Computed values

[r2SCAN on r2SCAN+rVV10 geometries] (100) slab in vacuum with 7 cation layers cleaved from bulk rock-salt MgO (space group Fm-3m), 3×3 cell, bare, doped with 1 Ba for Mg per 79 Å² cell, dopants in the outermost cation layer (remark: the same calculation in r2SCAN+rVV10 missed its lab check): E_seg of Ba referenced to the middle of the film, negative = favorable = -5.763 eV per Ba